Computed values

## cubic Nb in Im-3m, cubic, Cr substituting for Nb at the (112) coherent twin boundary, after a lateral shift from the ideal structure
r2SCAN results
Bader charge of Cr at the site nearest the fault plane: -0.17 e
distance between chromium and its closest atom, for Cr on the site nearest the fault plane: 2.793 Å
Bader charge of Cr far from the fault: -0.20 e
shortest bond length of Cr in the bulk-like region away from the fault: 2.839 Å
relaxation volume far from the fault: -4.0 Å3